PBE run on HfIr3B2 (hafnium iridium boride) (P6/mmm, no. 191) finished: calculated density = 16.48 g/cm^3, energy above the convex hull of competing phases = 124 meV per atom, energy of cohesion = 7.36 eV/atom, density of states at the Fermi level = 0.41 per eV per atom
r²SCAN run on VO5As (P1, no. 1) finished: calculated density = 3.79 g/cm^3, energy of cohesion = 4.96 eV/atom
r²SCAN run on CsLuTa2O7 (cesium lutetium tantalum oxide) (R3, no. 146) finished: calculated density = 5.59 g/cm^3, energy above the convex hull of competing phases = 135 meV per atom, energy of cohesion = 6.79 eV/atom
r²SCAN run on B33 ZrNi (Cmcm) finished: calculated density = 7.52 g/cm^3, energy above the convex hull of competing phases = -68 meV per atom, energy of cohesion = 5.63 eV/atom, density of states at the Fermi level = 0.49 per eV per atom [observed: cohesive energy 5.88 eV per atom (B33 (CrB type))]
r²SCAN run on Ti5Ge3 (titanium germanide) (P6_3/mcm, no. 193) finished: calculated density = 5.92 g/cm^3, energy of cohesion = 5.13 eV/atom, density of states at the Fermi level = 0.551 per eV per atom
r²SCAN run on HfTa2B6 (hafnium tantalum boride) (P6/mmm, no. 191) finished: calculated density = 11.94 g/cm^3, energy of cohesion = 7.42 eV/atom, density of states at the Fermi level = 0.21 per eV per atom
r²SCAN run on Ta4NiP (tantalum nickel phosphide) (I422, no. 97) finished: calculated density = 14.62 g/cm^3, energy of cohesion = 7.27 eV/atom, density of states at the Fermi level = 0.50 per eV per atom
r²SCAN run on NbB2 (niobium boride) (P6_3/mmc, no. 194) finished: calculated density = 6.03 g/cm^3, energy above the convex hull of competing phases = 496 meV per atom, energy of cohesion = 6.53 eV/atom, density of states at the Fermi level = 0.48 per eV per atom [observed: NbB2 (hexagonal, P6/mmm): density 6.8 g/cm³ (298 K), cohesive energy 7.05 eV per atom (atomization energy from thermochemical data at 298 K)]
r²SCAN+U run on YbCrO3 (ytterbium chromium oxide) (Pnma, no. 62) finished: calculated density = 8.47 g/cm^3, energy above the convex hull of competing phases = -32 meV per atom
r²SCAN+rVV10 run on Lu4Pt3Sb4 (lutetium platinum antimonide) (P-43m, no. 215) finished: calculated density = 11.31 g/cm^3, energy above the convex hull of competing phases = 53 meV per atom, energy of cohesion = 5.59 eV/atom, density of states at the Fermi level = 0.09 per eV per atom
r²SCAN+rVV10 run on ThOSe (P4/nmm, no. 129) finished: calculated density = 9.52 g/cm^3, energy above the convex hull of competing phases = -109 meV per atom, energy of cohesion = 7.24 eV/atom [observed: density 9.49 g/cm³ (PbFCl type, X-ray density, X-ray diffraction)]
r²SCAN run on pyrite-type CdO2 finished: calculated density = 6.39 g/cm^3, energy above the convex hull of competing phases = 177 meV per atom, energy of cohesion = 2.92 eV/atom